According to GGA-PBE, hexagonal TaNb2V3N6 [P-6] (remark: doubtful: it includes the strain energy of another functional's geometry) has an energy of mixing from TaVN2 and NbVN2 in the P-6 structure of 5.867 meV/atom.